Computed values

We ran r2SCAN+rVV10 on a surface O atom (bonded to H and Zr, and to Ta of the adsorbate; 0.8 Å above the adsorbate-free surface's top heavy atom) beside intact adsorbed Ta(NMe2)5 on hydroxylated monoclinic ZrO2(-111), with 4.5 bridging OH per nm² (coverage 0.75 per nm²) (remark: at best metastable, as a reacted form is lower; a bond of the surface opens) and found that its interatomic distance between bonded O and H atoms is 0.97 Å, its interatomic distance between bonded O and Zr atoms is 2.13 Å and its O–Ta bond length to the adsorbate is 2.19 Å.
When a surface O atom (bonded to H and Al, and to Hf of the adsorbate; level with the adsorbate-free surface's top heavy atom) beside intact adsorbed Hf(OiPr)4 on amorphous Al₂O₃ with 7.2 OH groups/nm² (adsorbed at an areal density of 0.45/nm²) is calculated with r2SCAN+rVV10 (remark: one small patch, and a learned potential made the glass; the surface is metastable, as it has a lower form), the interatomic distance between bonded O and H atoms is 0.96 Å, the interatomic distance between bonded O and Al atoms is 1.75 Å and the O–Hf bond length to the adsorbate is 2.39 Å.
When a surface O atom (bonded to H and Ta, and to Ti of the adsorbate; donating an H bond to O; 1.1 Å below the adsorbate-free surface's top heavy atom) beside the adsorbed product of the step O-H* + Ti(OiPr)4 → O-Ti(OiPr)3* + iPrOH on amorphous Ta₂O₅ with 4.7 OH groups/nm² (adsorbed at an areal density of 0.79/nm²) is calculated with r2SCAN+rVV10 (remark: one small patch, and a learned potential made the glass; the surface is metastable, as it has a lower form; the product may have lower forms), the interatomic distance between bonded O and H atoms is 0.98 Å, the interatomic distance between bonded O and Ta atoms is 2.06 Å, the O–Ti bond length to the adsorbate is 2.15 Å and the donated H-bond length (H···O) is 2.09 Å.
When an O atom (in Br2HOSn; bonded to H and Sn, and to Ga of the surface) of the adsorbed product of the step O-SnBr3* + H2O → O-SnBr2(OH)* + HBr (earlier: SnBr4 binds at O-H and loses Br as HBr) on amorphous InGaZnO₄ with 6.9 OH groups/nm² (adsorbed at an areal density of 0.86/nm²) is calculated with r2SCAN+rVV10 (remark: one small patch, and a learned potential made the glass; the surface is metastable, as it has a lower form; the product may have lower forms), the interatomic distance between bonded O and H atoms is 0.96 Å, the interatomic distance between bonded O and Sn atoms is 2.14 Å, the adsorbate–substrate bond distance d(O–Ga) is 1.91 Å and the vertical distance above the highest heavy atom of the adsorbate-free surface is 0.3 Å.
When an O atom (bonded to H and C; donating an H bond to F) of intact adsorbed HCOOH on fluorinated wurtzite-phase ZnO(101̄0) carrying 11.9 F/nm² (adsorbed at an areal density of 0.75/nm²) is calculated with r2SCAN+rVV10 (remark: the surface is metastable, as it has a lower form; at best metastable, as a reacted form is lower), the interatomic distance between bonded O and H atoms is 1.01 Å, the interatomic distance between bonded O and C atoms is 1.29 Å, the donated H-bond length (H···F) is 1.55 Å and the vertical distance above the highest heavy atom of the adsorbate-free surface is 1.6 Å.
We ran r2SCAN+rVV10 on a surface O atom (bonded to H and Si, and to W of the adsorbate; donating an H bond to O; 0.2 Å below the adsorbate-free surface's top heavy atom) beside intact adsorbed WO2Cl2 on α-cristobalite SiO2(101) with 4.9 single silanols per nm² (coverage 0.61 per nm²) and found that its interatomic distance between bonded O and H atoms is 0.98 Å, its interatomic distance between bonded O and Si atoms is 1.66 Å, its O–W bond length to the adsorbate is 2.47 Å and its donated H-bond length (H···O) is 2.16 Å.
We ran r2SCAN+rVV10 on a surface O atom (bonded to H and Ti, and to Hf of the adsorbate; 0.5 Å above the adsorbate-free surface's top heavy atom) beside intact adsorbed HfCl4 on TiO₂(001) (anatase, hydroxylated, terminal OH at 4.7 nm⁻²) (adsorbed at an areal density of 0.78/nm²) (remark: the real surface's full reconstruction is left out) and found that its interatomic distance between bonded O and H atoms is 0.96 Å, its interatomic distance between bonded O and Ti atoms is 2.03 Å and its O–Hf bond length to the adsorbate is 2.08 Å.
When the hydrogen–oxygen complex (Hᵢ–O_Se) in 2H-WSe₂ (space group P6₃/mmc, #194) (2H polytype, lattice parameters from experiment, C3v defect in the +1 charge state) is calculated with hybrid DFT (HSE06), the length of the defect's O-H bond is 0.968 Å.
We ran r2SCAN+rVV10 on a surface O atom (bonded to H and 2 Hf; donating an H bond to O; 0.5 Å below the adsorbate-free surface's top heavy atom) beside reacted acetic acid (split into C2H3O2 (on Hf) and H (on O)) on bare a-HfO₂ (adsorbed at an areal density of 0.84/nm²) (remark: one small patch, and a learned potential made the glass; other products may be lower) and found that its interatomic distance between bonded O and H atoms is 1.00 Å, its interatomic distance between bonded O and Hf atoms is 2.14 Å and its donated H-bond length (H···O) is 1.63 Å.